DFT (r2SCAN) run on TmFe6Sn6 (No. 191) finished: resistivity times mean free path along worst axis = 28.2 ×10⁻¹⁶ Ω m²
DFT (r2SCAN) run on Tm5NiPb3 (No. 193) finished: resistivity times mean free path along worst axis = 33.9 ×10⁻¹⁶ Ω m²
DFT (r2SCAN) run on Sc2AsTe (P63/mmc) finished: resistivity times mean free path along worst axis = 143 ×10⁻¹⁶ Ω m²
DFT (r2SCAN) run on Y6Ni2Pt (No. 71) finished: resistivity times mean free path along worst axis = 62.1 ×10⁻¹⁶ Ω m²